r2SCAN+rVV10 gives one H2O molecule in amorphous phase of GeO2 (at one cell's lowest site, centred 2.4 Å from the nearest atom of the undisturbed glass, closest contact H to O 1.77 Å, at rest) (remark: a learned potential made the glass) a harmonic wavenumber of the guest with the glass held still (7th highest mode) of 290 cm-1, a harmonic wavenumber of the guest with the glass held still (8th highest mode) of 260 cm-1 and a harmonic wavenumber of the guest with the glass held still (9th highest mode) of 160 cm-1. B3LYP-D4/C-PCM gives the TS1 structure for attack of HF on Si(OH)2F-OSiH3 (a molecular model of SiO2) leading to Si–O cleavage in water (2 further explicit waters, etchant at 1 mol/L, associative path; at this point: Si-F forms and 2 H transfers) a Si-O distance (bond to the leaving group) of 1.624 Å, a magnitude of the imaginary frequency of 222 cm-1, a Si-F distance (forming bond) of 2.231 Å and an angle between the forming bond and the bond to the leaving group of 83 degrees. HSE06 ΔSCF on r2SCAN+rVV10 geometries predicts that an In atom (bonded to 3 C, and to O of the surface) of intact adsorbed InMe3 on MgO(111) (hydroxylated, bridging OH: 13.1 nm⁻²) (coverage 1.09 per nm²) (remark: not checked against measurements) has a core-level In 3d5/2 binding-energy shift (relative to In bonded to 3 C in gaseous InMe3) of -3.26 eV. DFT-r2SCAN gives an oxygen divacancy in ordered Hf0.5Zr0.5O2 (space group Pc) (on the O site with 2 Hf + 2 Zr neighbours at a mean 2.19 Å and the O site with 2 Hf + 2 Zr neighbours at a mean 2.19 Å, net spin 1 μB at charge +1 and 0 μB at charge 0, in a metastable form at charge +1) (remark: such values missed their lab check) a relaxation energy (charge +1, from the geometry of charge 0) of 0.71 eV, a Huang Rhys factor (charge +1, from the geometry of charge 0) of 22, an effective phonon energy (charge +1, along the +1/0 configuration coordinate) of 23 meV, a relaxation energy (charge 0, from the geometry of charge +1) of 0.74 eV, a Huang Rhys factor (charge 0, from the geometry of charge +1) of 22 and an effective phonon energy (charge 0, along the +1/0 configuration coordinate) of 24 meV. transition-state theory on r2SCAN+rVV10 predicts that a single Bi adatom at a close-packed step of W(110) (remark: this method missed its lab check on barriers; the slab's magnetism may be an artefact) has a rate per path of hopping on the terrace (25 °C) of 80 s⁻¹, a rate per path of hopping on the terrace (100 °C) of 9300 s⁻¹, a rate per path of hopping on the terrace (250 °C) of 2.1e+06 s⁻¹ and a rate per path of hopping on the terrace (400 °C) of 4.2e+07 s⁻¹. RPBE ΔSCF on r2SCAN+rVV10 geometries gives an F atom (bonded to Ta; F-Ta 1.85 Å; one of 2 alike) of intact adsorbed TaF5 on (2×2) phase of fcc-site O on Ir(111) at 1/4 ML coverage (coverage 0.98 per nm²) (remark: its lab check passed, but had no case like this; a bond of the surface opens) a core-level F 1s binding energy (from the Fermi level, calibrated to one measured line) of 684.31 eV. DFT-PBEsol predicts that anatase TiO2 co-doped with 1 Mg and 2 Sb on Ti sites per 16 formula units (lowest arrangement found, stress-free, space group C2, the ideal anatase cell's axes a ≤ b) (remark: not checked against measurements) has a lattice constant a of 3.799 Å, a lattice constant b of 3.799 Å, a lattice constant c of 9.667 Å and a volume per formula unit of 34.87 Å³. transition-state theory on RPBE with r2SCAN+rVV10's prefactor gives a silver adatom on rhenium (0001) (remark: the same calculation in r2SCAN+rVV10 missed its lab check on barriers; only a scale, as the barrier is under 3 kT) a rate per path of hopping in the easiest direction (100 °C) of 8.2e+10 s⁻¹, a rate per path of hopping in the easiest direction (250 °C) of 1.8e+11 s⁻¹ and a rate per path of hopping in the easiest direction (400 °C) of 2.9e+11 s⁻¹.